DFT results

compound; symmetry; functional; result
Hf1 O6 Sr2 Y1; P2_1/c; r2SCAN; elastic constant (C46) 3.8 GPa
Au1 Co1 Se2; R-3m; r2SCAN; "mean Bader basin volume (Co) 10.2 Å³; mean Bader basin volume (Au) 26.6 Å³; mean Bader basin volume (Se) 21.0 Å³"